[TASK] Ga on Si's site near the interface of amorphous SiO2 on amorphous InGaZnO4, 1.0 Å into the amorphous SiO2 from interface 2, at a site bonded to 4 O (remark: one site in one model; a metastable level in HSE06; involves a charge at which the stack's own anions bond to each other; the same calculation in HSE06 missed its lab check): transition level above valence band of amorphous InGaZnO4 (+1/0) = 0.35 eV